Computed values

dissociative ionization of gas-phase SiHF<sub>2</sub> by electron impact to give SiF<sub>2</sub>⁺ + H + 2e⁻ was studied in ωB97M-V//ωB97X-D3(BJ) (remark: not checked against measurements), where its thermodynamic threshold energy at 0 K equals 12.35 eV.
the gas-phase dissociative electron attachment e⁻ + TaCl5(PMe3) → TaCl5⁻ + PMe3 was studied in ωB97M-V//ωB97X-D3(BJ) (remark: not checked against measurements; far from the other functionals), where its thermodynamic threshold energy at 0 K equals -1.32 eV.
dissociative electron attachment to gas-phase CHFBrI yielding H⁻ and CFBrI was studied in PBE0-D3(BJ)//ωB97X-D3(BJ) (remark: not checked against measurements), where its thermodynamic threshold energy at 0 K equals 3.29 eV.
the gas-phase dissociative ionization e⁻ + CF3OH → CF3O + H⁺ + 2 e⁻ (parent molecule: trifluoromethanol) was studied in r²SCAN-D4//ωB97X-D3(BJ), where its thermodynamic threshold energy at 0 K equals 18.41 eV.
the gas-phase reaction e + RuHF2 → RuF2 + H⁺ + 2e was studied in B2GP-PLYP-D3(BJ)//ωB97X-D3(BJ) (remark: not checked against measurements), where its thermodynamic threshold energy at 0 K equals 15.80 eV.
the gas-phase dissociative ionization e⁻ + ZnHEt → ZnH + C2H5⁺ + 2 e⁻ was studied in ωB97M-V//ωB97X-D3(BJ) (remark: not checked against measurements), where its thermodynamic threshold energy at 0 K equals 10.85 eV.
Within r²SCAN-D4//ωB97X-D3(BJ), the gas-phase DEA reaction ZrOBr2 + e⁻ → ZrBr2⁻ + O (remark: not checked against measurements; a ground state's spin is unsure) is found to have a thermodynamic threshold energy at 0 K of 6.39 eV.
Within r²SCAN-D4//ωB97X-D3(BJ), the gas-phase ion-pair formation e⁻ + WCl5(OiPr) → WCl5⁻ + OiPr⁺ (rearranged) + e⁻ (remark: not checked against measurements) is found to have a thermodynamic threshold energy at 0 K of 5.65 eV.
Within B2GP-PLYP-D3(BJ)//ωB97X-D3(BJ), the I-loss channel forming SiClBr⁻ in DEA to gaseous SiClBrI (remark: not checked against measurements) is found to have a thermodynamic threshold energy at 0 K of 0.17 eV.
Within B2GP-PLYP-D3(BJ)//ωB97X-D3(BJ), the gas-phase ion-pair formation e⁻ + B(vinyl)3 → B(vinyl)2⁺ + C2H3⁻ + e⁻ (remark: not checked against measurements) is found to have a thermodynamic threshold energy at 0 K of 10.18 eV.
Within B2GP-PLYP-D3(BJ)//ωB97X-D3(BJ), the fragmentation of gaseous Os(OH)<sub>2</sub> into Os(OH) and OH⁻ upon electron capture (remark: not checked against measurements; a ground state's spin is unsure) is found to have a thermodynamic threshold energy at 0 K of 2.57 eV.
Within ωB97M-V//ωB97X-D3(BJ), the gas-phase ion-pair formation e⁻ + BMe2(NH3) → BMe(NH3)⁺ + CH3⁻ + e⁻ (remark: not checked against measurements) is found to have a thermodynamic threshold energy at 0 K of 9.43 eV.